{"compound": "Sr₂AlSbO₆", "space_group": "No. 225", "method": "G0W0 with spin-orbit coupling", "computed band-gap energy [eV]": 5.07}
{"compound": "Ti2Ag3", "space_group": "I4/mmm", "system": "no spin", "method": "r2SCAN", "computed band-gap energy [eV]": 0.00}